DFT results

HSE06 on r2SCAN geometries gives a Zn atom (bonded to 4 O at 1.92 to 2.02 Å) (the lower in coupling of 2 such) in amorphous InGaZnO4 (cooled at 270 K/ps) (defect-free, quenched sample 1) (remark: such values missed their lab check; a learned potential made the glass) a nuclear quadrupole coupling constant C_Q of ⁶⁷Zn of -21.5 MHz.